Calculated properties

1. a free-standing (101) film of 6 cation layers cut from anatase (I41/amd) TiO2, 2×1 cell, bare, doped with 2 Gd for Ti and 1 O vacancy per 39 Å² cell, dopants in the outermost cation layer: r2SCAN on r2SCAN+rVV10 geometries (remark: the same calculation in r2SCAN+rVV10 missed its lab check) segregation energy referenced to dopants in the middle of the film (negative when segregation is favored) -0.326 eV per Gd
2. gaseous PBr2, name: phosphorus dibromide: binary-encounter-Bethe (BEB) theory on G0W0 levels//ωB97X-D3(BJ) (remark: not checked against measurements) electron-impact TICS at 70 eV 12.2 Å², electron-impact TICS at 100 eV 11.3 Å², electron-impact TICS at 200 eV 8.31 Å², electron-impact TICS at 500 eV 4.60 Å², electron-impact TICS at 1000 eV 2.72 Å²
3. Mo–O bond cleavage in MoO₂(OH)-OMoO₂OH (a cluster model of MoO₃) by Cl⁻ in aqueous solution, 3 further explicit waters, etchant at 1 mol/L, a path on which the metal first binds the new group: ωB97M-V/SMD//B3LYP-D4 (remark: this method missed its lab check; the vibrations don't confirm a saddle; the metal has fewer neighbors than in many solids, so may react far more easily than its film; the metal may hold too few waters; ωB97M-V's barriers on metals are below measured ones; forms with a further bridge, which can be much lower, were left out) activation free energy at 25 °C (largest rise from the reactants or any earlier minimum) 41.8 kJ/mol, lg(k/s⁻¹) per bond from Eyring theory at 25 °C and c(etchant) = 1 mol/L 5.5
4. β-Si3N4(0001) with 6.0 NH2 and 6.0 NH per nm², band of the symmetric N-H stretch of weakly hydrogen-bonded NH2 bonded to Si (one mode per cell) at the reacting site before the step N-HfCl(NH2)2* + NH3 → N-Hf(NH2)3* + HCl (earlier: HfCl4 binds at N-H and loses Cl as HCl, then NH3 replaces the grafted group's Cl with NH2, releasing HCl (twice)), 1.5 nm² cell: DFT-PBEsol (remark: such values missed their lab check in r2SCAN+rVV10) ω_harm 3382 cm⁻¹
5. In₂O₃(111) (bixbyite, fluorinated, 3.4 bridging F/nm²), etch step *InF2 + *O + HF(g) + H2O(g) → *InF2-F + *O-H + H2O(g) (HF splitting its H-F bond over InF2 and O, with H2O as the proton's relay), 1.78 nm² cell: r2SCAN+rVV10 calculated E_gap (thin slab, incl. surface states, before reaction) 1.73 eV, calculated HOMO–LUMO gap of the thin slab after the step (including surface states, any gaseous product removed) 1.75 eV
6. a-SiO₂ (4.1 OH/nm²), reaction O-H* + O-SnMe3* → (O)2SnMe2* + CH4 (later ligand exchange; following O-H* + SnMe4 → O-SnMe3* + CH4; the grafted Sn is bonded to one O of the surface), 1.45 nm² cell: r2SCAN+rVV10 (remark: this method missed its lab check on barriers; may be largely strain; one patch of a glass that a learned potential made) Ea 1.35 eV, reverse activation barrier Ea,r with respect to the adsorbed products 1.88 eV
7. gaseous Nb(O)Et3, name: triethyloxoniobium: PBE0-D3(BJ)//ωB97X-D3(BJ) (remark: not checked against measurements) ionization energy without geometry relaxation 8.98 eV, adiabatic ionisation energy to the rearranged cation 7.76 eV, EA (vertical) 0.09 eV, EA_adiab 0.59 eV, negative-ion vertical detachment energy 1.07 eV
8. BN in P6₃mc, wurtzite structure, in shear on (0001) along [1-100], other stresses relaxed: DFT (r2SCAN) (remark: past the first instability in r2SCAN) true shear stress at a shear strain of 28% 72.8 GPa, true shear stress at a shear strain of 31.5% 74.2 GPa, true shear stress at a shear strain of 32.4% 74.1 GPa
9. Cl₂ adsorbed at the a-Al₂O₃ surface with an F density of 7.2 per nm², coverage 0.90 per nm², intact: ωB97M-V//r2SCAN+rVV10 (remark: not checked against measurements; one small patch, and a learned potential made the glass; the surface is metastable, as it has a lower form) ΔE_ads (negative means binding) -0.51 eV
10. V_Ga + H near the Al₂O₃/GaN(0001) interface, 3.4 Å into the GaN from interface 1, the Ga face, (0001), of GaN against Al2O3: hybrid DFT (HSE06) (remark: one site in one model; one charge is only metastable; the defect moves or rebonds away from this site; includes a wider rearrangement of the stack; an unsure charge correction; this method missed its lab check) Et − Ev (+5/+4), GaN -0.29 eV
11. SiH₃SiH₂ on CoSi₂(111) with Si termination and an Cl precoverage of 9.9 per nm², 1.12 nm² cell: rev-vdW-DF2 (remark: the surface itself rearranges; the layer rearranges into a lower form than its reference; an adsorbed state may be short-lived; the layer has a lower arrangement that the search missed; may include a further rebuilding of the surface) shortest Si_ads–Si_surf distance 2.43 Å, longest Si–H bond in the adsorbed species 1.50 Å, r(Si–Si) within the adsorbate 2.36 Å
12. fluorinated monoclinic HfO2(-111), with 18.3 F per nm², surface Hf atom (bonded to 7 O and F; 5.5 Å below the adsorbate-free surface's top heavy atom) beside intact adsorbed AlEt3, coverage 0.76 per nm²: PBEsol ΔSCF on r2SCAN+rVV10 geometries (remark: its lab check passed, but had no case like this; the surface is metastable, as it has a lower form; partly dissociated, with a bond stretched by over 18%; a bond of the surface opens; less sure for a transition metal in a compound) EB(Hf 4f7/2) − EB(substrate Hf 4f7/2) 0.04 eV
13. monoclinic ZrO₂, complex of tantalum incorporated on the zirconium sublattice and hafnium incorporated on the zirconium sublattice, charge +1, atom: O with 1 Ta at 2.07 Å, 2 Zr at 2.18 to 2.32 Å and 1 Hf at 2.29 Å, 2.1 Å from the defect: r2SCAN ΔSCF (remark: such values missed their lab check) O 1s core-level shift relative to the same site in the perfect crystal 0.43 eV, O 1s XPS chemical shift vs. the mean of all oxygen sites in the defect-free crystal 0.66 eV, O 1s BE shift due to initial-state effects, relative to the same lattice site in the pristine bulk 0.44 eV, screening contribution to the O 1s binding-energy shift with respect to the corresponding site in the pristine crystal -0.01 eV
14. a-GeS₂, reaction Ge-S + H2 → Ge-H + H-S of one molecule with one Ge-S bond, at one 2.25 Å bond picked for a low transition state, with the attacked Ge bonded to 4 S, and the leaving S to 2 Ge at an angle of 104° to the bond: r2SCAN+rVV10 (remark: a learned potential made the glass; other bonds change too; includes a lasting rearrangement of the glass) ZPE(products) − ZPE(free reactant molecule) − ZPE(empty glass) 0.17 eV
15. cubic GaP, complex of sulfur incorporated on the phosphorus sublattice and oxygen incorporated on the phosphorus sublattice, charge +1, spin 1/2, about Cs symmetry, nucleus: Ga with 4 P at 2.35 to 2.36 Å, 3.93 Å from the atom with the most spin, mean of 2 alike: hybrid DFT (HSE06) (remark: this charge is never the stable one; the isotropic part lacks core polarization) isotropic hyperfine parameter a(⁶⁹Ga) 82.3 MHz, ⁶⁹Ga anisotropic hyperfine parameter b (A∥ = a + 2b) 5.55 MHz
16. ordered Hf₀.₅Zr₀.₅O₂ in Pc, complex of a vacant oxygen site and scandium incorporated on the hafnium sublattice, on the O site with 2 Hf + 2 Zr neighbours at a mean 2.19 Å, net spin 1 μB at charge 0 and 0 μB at charge -1, in a metastable form at charge 0: DD-r2SCAN (remark: the host also self-traps holes; such values missed their lab check) emission FWHM at 0 K for hole capture in charge state -1 0.50 eV